DFT results

Crystal	Space group	Case	Functional	Remark	Result
monoclinic Ga₃InCu	P2₁/m	(100) surface plane, 11.9 Å thick film	GGA-PBEsol	-	theoretical band gap 0.00 eV
tetragonal Ga₂Pt₂Ba	I4/mmm	Sr substituting for Ba (Sr_Ba), 1 out of 5	HSE06	doubtful: it includes the strain energy of another functional's geometry	substitution energy -0.16 eV
tetragonal Al₂Ir₃Mn	P4/mmm	Pb substituting for Al (Pb_Al), 1 out of 8	GGA-PBEsol	-	density of states within about 0.4 eV of the Fermi level 0.404 states/eV per atom; net spin moment of the cell 0.100 μB; largest spin moment on one atom 3.656 μB
orthorhombic FeCr₂	Fmmm	-	GGA-PBEsol	-	volume 11.0 Å³ per atom